Computed values

Cu3Au-type MnNi$_3$, dilute solid solution of iridium / DFT (r2SCAN) (remark: it replaces Mn; with a chemical potential of -0.81 eV for the replaced atom) / heat of solution from its element -0.32 eV